First-principles data

Calculations on a surface Al atom (bonded to 3 N, and to N of the adsorbate; 0.1 Å above the adsorbate-free surface's top heavy atom; one of 3 alike) beside reacted W(NtBu)2(NMe2)2 (split into C10H24N3W (on Al and N) and C2H6N (on Al)) on AlN(10-10) (clean surface) (coverage 0.59 per nm²) with HSE06 ΔSCF on r²SCAN+rVV10 geometries (remark: its lab check passed, but had no case like this; other products may be lower) yield a core-level Al 2p3/2 binding-energy shift (relative to the substrate's own line) of 0.13 eV.